compound  space group  system  method  remark  specific surface energy [J m-2]
Zn₂ZrSc (010)  Cmcm  14.0 Å thick film  DFT-LDA  doubtful: it includes the strain energy of another functional's geometry  1.70
Zn₃PtSc₃Si₂ (10-10)  P-62m  11.3 Å thick film  HSE12s  doubtful: it includes the strain energy of another functional's geometry  1.64
BaZnOS  Pca21  (100) surface, 9.4 Å film  HSE06 hybrid DFT  -  0.35
Ti2Mo2N3  I4/mmm  (100) surface, 4.2 Å film  SevenNet-l3i5 (machine-learned potential)  -  1.18
AuLiH₂ (10-10)  R-3m  9.1 Å thick film  mBEEF  doubtful: it includes the strain energy of another functional's geometry  0.42
Fe6SiGe2  P-62m  (10-10) surface, 5.6 Å film  SevenNet-0 (machine-learned potential)  -  1.64
GaRh₃ (100)  Pmmn  6.6 Å thick film  PET-OMat-S (machine-learned potential)  -  1.57
EuSnF7  P21  (100) surface, 11.8 Å film  DFT (PBEsol)  -  0.66
Ca6PdAu5  Cmmm  (010) surface, 22.6 Å film  DFT-LDA  doubtful: it includes the strain energy of another functional's geometry  0.80
CoNiInSb  P21  (001) surface, 15.3 Å film  r²SCAN+rVV10  -  0.79
Al₂GaInN₄ (010)  C2/m  6.0 Å thick film  PET-OMat-S (machine-learned potential)  -  1.72
Cu7Al6  R-3m  (10-11) surface, 8.3 Å film  HSE06 hybrid DFT  doubtful: it includes the strain energy of another functional's geometry  1.19
Ga₂Ti₂Hf (100)  P4/mbm  10.8 Å thick film  r²SCAN+SOC  -  2.21
LaY2In6  P6/mmm  (10-10) surface, 7.4 Å film  MS-PBEl  doubtful: it includes the strain energy of another functional's geometry  0.77
Ni₂Co₃Ru₂ (010)  Cm  3.6 Å thick film  DFT (PBEsol)  -  2.95
Ti2NiAl3  P63/mmc  (10-10) surface, 8.8 Å film  HSE12s  doubtful: it includes the strain energy of another functional's geometry  1.84
Rh₂IrTa₃ (101)  P4/mmm  8.3 Å thick film  HSE06 hybrid DFT  doubtful: it includes the strain energy of another functional's geometry  2.98
BaCaPb  P4/nmm  (101) surface, 17.8 Å film  rev-vdW-DF2  -  0.81
Ni₄ScAs₂ (001)  P4₂/mnm  7.4 Å thick film  PET-MAD-S 1.6 (machine-learned potential)  -  1.72
NiNbAs (100)  Pnma  9.4 Å thick film  HISS  doubtful: it includes the strain energy of another functional's geometry  2.63
In₂NAs (110)  Pmc2₁  13.5 Å thick film  r²SCAN+SOC  doubtful: it includes the strain energy of another functional's geometry  0.54
Pt₂La₃Ca (110)  Pmc2₁  13.0 Å thick film  DFT (PBEsol)  -  0.86
Hf₅ScC₆ (010)  C2/m  9.8 Å thick film  HSE06 hybrid DFT  doubtful: it includes the strain energy of another functional's geometry  3.74
PdBaCl₄ (010)  Pbcn  6.2 Å thick film  HSE06 hybrid DFT  -  0.17
Mg2Pb2SnS5  R-3m  (11-20) surface, 5.9 Å film  MACE-MPA-0 (machine-learned potential)  -  0.42
Sn₆Cu₃AuCo₂ (11-20)  P312  10.6 Å thick film  r2SCAN meta-GGA  -  1.04
Ga₂Pd₂ScLa (10-10)  P-3m1  3.8 Å thick film  BLYP  doubtful: it includes the strain energy of another functional's geometry  0.93
Ba2TiS3Se  Immm  (010) surface, 9.8 Å film  DFT (PBEsol)  -  0.40
Al₃AgLa₃Ge₂ (10-10)  P-62m  18.9 Å thick film  HSE06 hybrid DFT  doubtful: it includes the strain energy of another functional's geometry  0.94
FeCo5  P-62m  (10-10) surface, 14.8 Å film  r2SCAN meta-GGA  doubtful: it includes the strain energy of another functional's geometry  2.36
B19 AuTi (100)  -  18.4 Å thick film  HSE06 hybrid DFT  doubtful: it includes the strain energy of another functional's geometry  1.60
SnWS₃Te (010)  Imm2  8.7 Å thick film  DFT (PBEsol)  -  0.17